First-principles data

According to PBEsol, a (110)-cut slab of Au8Pd (t_film ≈ 12 Å, surface ∥ parent {100}_cubic, outermost Au → Cu) has an avg. NN distance rNN of 2.643 Å, a thickness between the outermost atoms of 9.315 Å and a nearest-neighbor distance between a substituted site and the rest of the film of 2.536 Å.
At the r2SCAN level, lead on the aluminum site (site 2 of 3) in rhombohedral Al3B2P5 [#160] (sublattice concentration 1/9) shows an a-axis lattice constant of 3.615 Å, a unit-cell parameter c of 45.87 Å, an average bond length at the dopant site (4 nearest neighbors) of 2.547 Å and a change in average atomic volume of 2.073 %.